DFT results

Compound & Case & Functional & Remark & In 3d5/2 relative binding energy (substrate line set to zero) [eV] \\
\hline
clean (110) surface of InP & surface In atom (bonded to 3 P, and to O of the adsorbate; 2.6 Å below the adsorbate-free surface's top heavy atom) beside reacted RuO4 (split into O3Ru (on In and P) and O (on In and P)), adsorption density 0.68 nm⁻² & PBEsol ΔSCF on r²SCAN+rVV10 geometries & its lab check passed, but had no case like this; other products may be lower & 0.19 \\